Simulation summary

Bi2FeAlO6 (R3), Sn substituting for Bi (site 1 of 2), 1 in 8
functional: DFT-PBEsol
substitutional energy: 0.11 eV

rhombohedral Hf2ZrTi2N5 (R3m), Ta incorporated on the Zr sublattice, site fraction 1/4
functional: DFT (LDA)
substitutional energy: 1.55 eV

trigonal SnGe (P3m1), P incorporated on the Ge sublattice (site 1 of 3), site fraction 1/12
functional: LDA+SOC
remark: doubtful: it includes the strain energy of another functional's geometry
substitutional energy: 0.32 eV

trigonal Ga2AlP2Sb (P3m1), Ge incorporated on the P sublattice (next to 1 Al and 3 Ga), site fraction 1/8
functional: DFT-PBE
substitutional energy: 0.99 eV

orthorhombic Sb2Se3 (Pnma), As substituting for Se (3-fold site), 1 in 24
functional: r²SCAN+D3(BJ)
substitutional energy: 1.38 eV

MgIn2S4 (I41/amd), Ag substituting for Mg, 1 in 4
functional: DFT-PBEsol
substitutional energy: 3.27 eV

tetragonal zirconium monosulfide (ZrS) (P4/nmm), Se incorporated on the S sublattice, site fraction 1/16
functional: DFT (LDA)
substitutional energy: 0.90 eV

altaite (lead telluride), Se incorporated on the Te sublattice, site fraction 1/16
functional: SevenNet-l3i5 (machine-learned potential)
substitutional energy: -0.22 eV

triclinic In2Ga3AsN4 (P1), Be incorporated on the Ga sublattice (site 1 of 3), site fraction 1/9
functional: DFT-PBEsol
substitutional energy: 0.74 eV

rhombohedral InGaS3 (R32), Cd incorporated on the In sublattice, site fraction 1/6
functional: PET-OMat-S (machine-learned potential)
substitutional energy: 0.84 eV

Ga3NP2 (P3m1), C substituting for N, 1 in 4
functional: SevenNet-l3i5+D3(BJ) (machine-learned potential)
substitutional energy: 1.37 eV

trigonal InGaAlP3 (P3m1), Ge incorporated on the In sublattice, site fraction 1/4
functional: PBEsol+D3
remark: doubtful: it includes the strain energy of another functional's geometry
substitutional energy: 0.90 eV

orthorhombic InNa3O2 (Pmmm), Cd incorporated on the In sublattice, site fraction 1/4
functional: PET-MAD-S 1.6 (machine-learned potential)
substitutional energy: -0.01 eV

trigonal Hf3TiS5Se3 (P3m1), Nb incorporated on the Ti sublattice, site fraction 1/4
functional: vdW-DF2
remark: doubtful: it includes the strain energy of another functional's geometry
substitutional energy: 1.24 eV

Nb2AlC MAX phase, Si incorporated on the Al sublattice, ε_biaxial = -0.75%, strain plane (0001) in the ordered-cell basis, doping level 1/8
functional: MACE-MPA-0 (machine-learned potential)
substitutional energy: 0.16 eV

cubic Co3NiSi8 (Pm-3m), Zn incorporated on the Si sublattice, site fraction 1/16
functional: DFT (LDA)
remark: doubtful: it includes the strain energy of another functional's geometry
substitutional energy: 1.11 eV

monoclinic In5P3As2 (Cm), Pb incorporated on the In sublattice (site 3 of 3), site fraction 1/15
functional: PET-OMat-S (machine-learned potential)
substitutional energy: 1.06 eV

FeIn2S4 (I41/amd), N substituting for S, 1 in 16
functional: DFT-PBEsol
substitutional energy: 2.07 eV

zinc silicate-II, B incorporated on the Si sublattice, site fraction 1/4
functional: DFT-PBE
substitutional energy: 3.64 eV

orthorhombic silver nitrite (AgNO2) (Imm2), S incorporated on the N sublattice, site fraction 1/8
functional: vdW-DF-cx
remark: doubtful: it includes the strain energy of another functional's geometry
substitutional energy: -1.53 eV

monoclinic HfTiSi4 (P2/c), Ta incorporated on the Ti sublattice, site fraction 1/4
functional: rVV10
remark: doubtful: it includes the strain energy of another functional's geometry
substitutional energy: 0.12 eV

trigonal Al4Se3S (P3m1), Cd incorporated on the Al sublattice (site 4 of 4), site fraction 1/16
functional: DFT (LDA)
remark: doubtful: it includes the strain energy of another functional's geometry
substitutional energy: 1.57 eV

orthorhombic SnSiO4 (C2221), F incorporated on the O sublattice (site 1 of 2), site fraction 1/16
functional: DFT (r2SCAN)
remark: doubtful: it includes the strain energy of another functional's geometry
substitutional energy: 0.06 eV

zincblende cadmium selenide, Al incorporated on the Cd sublattice, site fraction 1/16
functional: DFT-PBEsol
substitutional energy: 0.28 eV

rhombohedral In2Ga2P3As (R3m), Ge incorporated on the In sublattice (next to 4 P), site fraction 1/8
functional: DFT-PBE
remark: doubtful: it includes the strain energy of another functional's geometry
substitutional energy: 0.84 eV

monoclinic Ga3Te2Se (C2/m), Ge incorporated on the Ga sublattice (next to 1 Ga, 2 Se and 1 Te), site fraction 1/18
functional: MACE-MPA-0+D3(BJ) (machine-learned potential)
substitutional energy: 0.78 eV

Sr2HfSnO6 (I4/m), Pb substituting for Sn, 1 in 4
functional: DFT (LDA)
substitutional energy: 3.12 eV

L21 LuAu2In, Pb incorporated on the In sublattice, site fraction 1/8
functional: rVV10
remark: doubtful: it includes the strain energy of another functional's geometry
substitutional energy: 0.58 eV

cubic LiPd2Sn (Fm-3m), Pt incorporated on the Pd sublattice, site fraction 1/16
functional: AM05
remark: doubtful: it includes the strain energy of another functional's geometry
substitutional energy: 0.10 eV

chalcopyrite CuBS2, Be incorporated on the B sublattice, site fraction 1/8
functional: SevenNet-l3i5 (machine-learned potential)
substitutional energy: -1.26 eV

rocksalt scandium nitride (Fm-3m), O incorporated on the N sublattice, site fraction 1/16
functional: DFT-PBEsol
substitutional energy: -3.11 eV

orthorhombic CSi7 (Amm2), P incorporated on the C sublattice, site fraction 1/4
functional: PET-OMat-S (machine-learned potential)
substitutional energy: -1.85 eV